Simulation summary

According to DFT-PBE, orthorhombic BiCrO<sub>4</sub> (space group Cmcm) has a N(E) within ~0.4 eV of E<sub>F</sub> of 0.311 states/eV per atom, a spin polarization near the Fermi level of 91.01 % and a maximum local spin moment of 1.221 μB.
At the rev-vdW-DF2 level, hexagonal ordered W<sub>0.25</sub>Mo<sub>0.75</sub>Te<sub>2</sub> (space group P-6m2) (+1.2% (0001) biaxial strain) shows a V/N of 26 Å^3/atom.
According to WC, Fe2CoCu (space group Pmmm) (on the lattice of Fe2CoPd) has a N(E) within ~0.2 eV of E<sub>F</sub> of 0.982 states/eV per atom, a ⟨v<sub>F</sub>⟩ of 2.513 10⁵ m/s, a spin polarization near the Fermi level of -64.96 % and a maximum local spin moment of 2.655 μB.
At the PBE+D3(BJ) level, Zn2SeTe (space group Pmc21) shows a V/N of 26 Å^3/atom.